Simulation summary

ZnGa2Se4 (P-42m) by r2SCAN => volume 24.0 Å³ per atom
MoAu6Al (P4/mmm) by r2SCAN+rVV10 (remark: not the ground state) => formation energy 0.12 eV per atom